First-principles data

Calculations on monoclinic Au2Cu7Ti [C2/m] with SG4 (remark: doubtful: it includes the strain energy of another functional's geometry) yield a mixing energy relative to TiAu9 and TiCu9 in the C2/m structure of -22.50 meV per atom.